transition-state theory on optB88-vdW//r²SCAN+rVV10 predicts that the reaction Hf(NMe2)4 → C8H23HfN4* + H* (by C-H scission; Hf(NMe2)4 = tetrakis(dimethylamido)hafnium) at a full inhibitor layer of methanethiol (bound by MeSH → CH3S* + ½ H2; 6.3 per nm²), less one molecule per cell, on clean (0001) facet of Ru (10 Pa gas pressure, 1.57 nm² cell) (remark: not checked against measurements; assumes that the H is carried off; the inhibitors move aside, over an unknown barrier; with estimated vibrations) has a base-10 logarithm of the per-site net rate in s⁻¹ at 150 °C, assuming no competing reactions of -6.3, a base-10 logarithm of the per-site net rate in s⁻¹ at 250 °C, assuming no competing reactions of -6.4 and a base-10 logarithm of the per-site net rate in s⁻¹ at 350 °C, assuming no competing reactions of -6.4.

transition-state theory on optB88-vdW//r²SCAN+rVV10 (no better than guessing on published processes) predicts that the initial uptake of tetrakis(dimethylamido)hafnium after the inhibitor bis(dimethylamino)dimethylsilane (100 Pa; a layer with a one-molecule gap in each cell wherever it stays, which leaves SiOCH with none) on bare W(110) versus methylated amorphous SiO2 (a model of SiOCH), with 2.8 Si-CH3 and 1.4 OH per nm² (precursor at 10 Pa) (remark: r2SCAN+rVV10 missed its lab check on sticking probabilities; first steps on ideal surfaces, not a film's selectivity; one patch of a glass that a learned potential made; the slab may have a lower form; this approach missed its lab check on selectivity; uptake on SiOCH may be too high; uptake on W(110) may be too high) has a log10 of the uptake rate ratio of W(110) to SiOCH at 150 °C of 0.0, a log10 of the uptake rate ratio of W(110) to SiOCH at 250 °C of 0.0 and a log10 of the uptake rate ratio of W(110) to SiOCH at 350 °C of 0.0.

RPBE//rev-vdW-DF2 predicts that the transfer of a single iodine atom from adsorbed Al(CH3CH(CH2)CH3)I2 to the aluminum-terminated Al3Ti(110) surface leaving adsorbed Al(CH3CH(CH2)CH3)I (remark: this method puts whole depositions too far uphill; an adsorbate has partly split) has an energy change of the surface reaction, each species adsorbed on its own of -0.17 eV.

PBEsol + Boltzmann transport with a constant mean free path predicts that A15 Nb3Os in Pm-3n, no. 223 (r²SCAN geometry) (remark: the same calculation in r2SCAN missed its lab check) has a low-field Hall coefficient R0 at T = 295 K of 0.601 ×10⁻¹⁰ m³/C.